Computed values

r2SCAN+rVV10 gives the band of the C-O stretch of CO bonded to Ru (the higher in wavenumber of 2 such; one mode per cell) at the reacting site after the step Ru(dmbd)(CO)3 → Ru(dmbd)(CO)2* + CO (dmbd = 2,3-dimethylbutadiene) on (0001)-oriented α-Al2O3 with a hydroxylated surface (15.3 bridging OH sites/nm²) (1.4 nm² surface cell) (remark: the product may have lower forms) a mean length of the bonds involved in the stretch of 1.158 Å and an axial component of the bond's Cartesian interatomic force constant of 95.1 eV/Å².

r2SCAN+rVV10 predicts that β-phase Si3N4(10-10) with 4.5 nm⁻² NH2 and 4.5 nm⁻² NH, with 0.8 nm⁻² NH2 exchanged for Cl (1.32 nm² supercell) has a Q_Bader (mean) of added Cl bound to 1 Si of -0.82 e and an average Cl–Si bond length of added Cl bonded to 1 Si of 2.113 Å.

r2SCAN with HSE06 band edges + a hydrogenic model with r2SCAN's band mass gives La on the Zn site in MgZnO2 (space group Pmc21, #26) (ordered phase of the alloy) (remark: less sure for a partly filled d or f shell; the host's gap may be too narrow; this method missed its lab check) a transition level ε(+1/0) measured from the VBM of 3.78 eV and a transition level ε(+1/0) measured down from the CBM of 0.08 eV.

DFT-r2SCAN gives an interstitial H atom adjacent to Sc on the Hf site in monoclinic HfO2 (q = 0) (remark: such values missed their lab check) an initial-state O 1s core-level shift ΔE_B with respect to the perfect crystal for the atom at 1.3 Å from the defect centre of 1.26 eV, an initial-state O 1s core-level shift ΔE_B with respect to the perfect crystal for the atom at 1.6 Å from the defect centre of -0.14 eV, an initial-state O 1s core-level shift ΔE_B with respect to the perfect crystal for the atom at 2.2 Å from the defect centre of -0.19 eV, an initial-state O 1s core-level shift ΔE_B with respect to the perfect crystal for the atom at 2.5 Å from the defect centre of -0.22 eV, an initial-state O 1s core-level shift ΔE_B with respect to the perfect crystal for the atom at 2.8 Å from the defect centre of -0.14 eV and an initial-state O 1s core-level shift ΔE_B with respect to the perfect crystal for the atom at 2.9 Å from the defect centre of -0.11 eV.

LC-ωPBE-D3(BJ)/SMD//B3LYP-D4 gives aqueous acid attack by H3O⁺ on cluster-modeled SiO2 (SiF3-OSi(OH)3) with hydrolytic Si-O bond rupture (etchant 1 mol dm⁻³, 1 additional explicit solvent water, associative mechanism) (remark: this method missed its lab check; the change with temperature is unreliable; a lower path may exist; with so few waters the barrier may be far off) a log₁₀(k_TST/s⁻¹) per bond (80 °C, [etchant] = 1 M) of -3.9 and a log₁₀(k_TST/s⁻¹) per bond (160 °C, [etchant] = 1 M) of -2.4.

DFT-r2SCAN predicts that Pt on the Ta site in Ta4N3 (space group I4/mmm, #139) (defect rock-salt structure with ordered vacancies, lowest of the crystallographically distinct sites) has a net Bader charge of platinum of -0.77 e, a magnetic moment on the Pt atom of 0 μB, a trace of the relaxation volume tensor of 4.5 Å³, a d_min(Pt-N) of 2.51 Å and a d_min(Pt-Ta) of 2.60 Å.

DFT-HSE06 predicts that substitutional Mo in Ge (at the measured lattice, charge 0, spin 1, about Td symmetry, nucleus: Mo with 4 Ge at 2.48 to 2.49 Å, part of the defect and with the most spin) has an atomic spin population (Voronoi partitioning) of 1.993 electrons, a s contribution to the site's PAW-sphere spin magnetisation of 0.012 electrons, a l = 1 component of the spin population in the atom's PAW sphere of -0.010 electrons and a d-orbital spin population in the atom's PAW sphere of 1.501 electrons.

DFT-HSE06 predicts that Si on O's site in cubic Sc2O3 (space group Ia-3) (remark: the host's gap may be too narrow) has a transition level ε(+4/+3) measured from the VBM of 3.75 eV, a transition level ε(+4/+3) measured down from the CBM of 1.97 eV, a transition level ε(+3/0) measured from the VBM of 3.85 eV and a transition level ε(+3/0) measured down from the CBM of 1.86 eV.

DFT-PBEsol gives the band of the Si-O stretch of OH bonded to Si (mixed with the bend of OH bonded to Si; motion of the slab's own bonds; 5 modes per cell) at the reacting site before the step O-SiMe3* + MoO2Cl2 → O-MoO2Cl* + SiMe3Cl (earlier: SiMe3(NMe2) binds at O-H and loses NMe2 as HNMe2) on hydroxylated α-cristobalite SiO2(101) (single silanols, 4.9 OH/nm²) (1.6 nm² surface cell) (remark: not checked against measurements) an IR band intensity per simulation cell (electric field along the surface normal) of 340 km/mol.

LAK on r2SCAN geometries gives an O atom (bonded to 2 In and 1 Zn; 3.29 Å from the defect) at an O vacancy (charge 0; the missing O was bonded to 1 In and 2 Ga; nearest metals Ga at 1.6 Å, In at 1.9 Å, Ga at 2.4 Å, Zn at 2.8 Å and In at 3.6 Å) in amorphous phase of In-Ga-Zn-O with 1:2:1 cation stoichiometry (remark: such values missed their lab check; a learned potential made the glass) a nuclear quadrupole coupling constant C_Q of ¹⁷O of 4.88 MHz.

PBEsol on HSE06 geometries gives an interstitial Li atom adjacent to Cd on the Ga site in GaN (charge +1, spin 1/2, about Cs symmetry, nucleus: Ga with 4 N at 1.92 to 2.00 Å and 1 Li at 2.41 Å, 5.25 Å from the atom with the most spin, mean of 2 alike) (remark: the isotropic part lacks core polarization) a gallium-69 contact hyperfine constant of -12.3 MHz and a Ga-69 dipolar hyperfine constant A_dip (A∥ = A_iso + 2A_dip) of 1.89 MHz.

PW6B95-D3(BJ)//ωB97X-D3(BJ) predicts that the gas-phase reaction RuCp2 + Si(OH)(OSiH3)3 → RuCp(OH) + Si(OSiH3)3(cyclo[CHCHCHCHCH]) (second reactant: a molecular model of a lone silanol; surface modeled: silica) (remark: not checked against measurements) has a ΔH of reaction at 298 K of 353.1 kJ/mol.

DFT-HSE06 predicts that an N dangling bond (backed by three Ga) with added OH near the interface of Al2O3 on GaN(0001) (Al2O3/GaN interface 2, nitrogen-polar (000-1) orientation of the GaN, 1.3 Å into the GaN) (remark: one site in one model; the site was built around H, so may be tight; a lower structure may be missing; its depth differs with its charge; not checked against measurements) has a binding energy (positive if bound) relative to a free OH radical, charge 0 before and after of 2.10 eV, an E_bind (> 0 for bound) with respect to free OH•, E_F at VBM(GaN) of 2.10 eV, a binding energy relative to an isolated OH radical (positive if bound), E_F at the middle of the GaN gap of 1.85 eV and a binding energy (positive if bound) relative to a free OH radical, Fermi level at the CBM of GaN of 0.24 eV.

HSE06 on r2SCAN geometries gives the 102 O atoms in amorphous phase of In-Ga-Zn-O with 3:2:1 cation stoichiometry (quenched sample no. 6, free of defects) (remark: such values missed their lab check; a learned potential made the glass) a mean absolute ¹⁷O NQCC (C_Q) over all O nuclei of 4.10 MHz, a mean absolute value of C_Q (e²qQ/h) for ¹⁷O at the 56 sites bound to 3 metal centres of 5.26 MHz and a mean absolute value of C_Q (e²qQ/h) for ¹⁷O at the 44 sites bound to 4 metal centres of 2.72 MHz.

LAK with a full core hole on r2SCAN geometries predicts that an O atom (neighbours Zn at 2.06 Å (which has 4 O), In at 2.17 Å (5 O), In at 2.22 Å (6 O), In at 2.33 Å (5 O); 2.49 Å from the defect) at an O vacancy (charge 0; the missing O was bonded to 3 In and 1 Zn; nearest metals In at 2.1 Å, Zn at 2.1 Å, In at 2.1 Å, In at 2.4 Å and In at 3.8 Å) in amorphous In-Zn mixed oxide with a molar In-to-Zn ratio of 5:1 (broadening width 1 eV, energies corrected to reproduce the experimental peak in ZnO) (remark: not checked against measurements; a learned potential made the glass; it may ionize in a larger cell) has an O K-edge absorption intensity at the top of peak 1 of 2 (as a cross section) of 1.19 Mb and an O K-edge XANES peak height (absolute cross section, 2nd of 2 peaks) of 0.66 Mb.

r2SCAN-D4/SMD//B3LYP-D4 predicts that the Ge-Si oxidation reaction of Ge(SiH3)(OH)F-SiH3 (a molecular model of SiGe) with aqueous peroxyacetic acid (stepwise oxidation mechanism, 3 additional explicit waters, etchant concentration 1 mol/L) (remark: this method missed its lab check; ωB97M-V's barriers for Ge and SiGe are far above those from measured etch rates) has a free energy of activation ΔG_act (25 °C, max. rise from reactants or any prior minimum) of 51.8 kJ/mol and a log₁₀(k_TST/s⁻¹) per bond (25 °C, [etchant] = 1 M) of 3.7.